Computed values

Formula  Space group  Theory  Result
AgCuHgSiTe$_{4}$  No. 82  r²SCAN  crystal density 6.37 g/cm^3; decomposition energy (negative if stable) 2 meV atom⁻¹; atomisation energy per atom 2.76 eV per atom
moganite (SiO2)  C2/c  r²SCAN  net spin moment 0.00 μB/atom